DFT results

crystal & symmetry & case & functional & remark & result \\
\hline
Ba8Ti3Nb4O24 & P3m1 & (11-20) surface & band alignment (HSE06, as a correction to r2SCAN+rVV10) & a learned potential puts a cut that couldn't be used 0.31 J/m² lower & limiting barrier from rutile TiO2 by HSE06 -1.30 eV; barrier for holes from rutile TiO2 by HSE06 -1.30 eV; barrier for electrons from rutile TiO2 by HSE06 at the most stable face 1.48 eV \\
W₁₅InB₁₆ & #5 & - & DFT (r2SCAN) & - & bulk modulus 338 GPa \\
Ti₄MoTe₄ & #87 & (120) face & DFT (r2SCAN) & - & surface energy 0.3 J/m2 \\
Cd₃Ta₂O₈ & #15 & - & DFT (r2SCAN) & - & net moment 0.0 μB/atom \\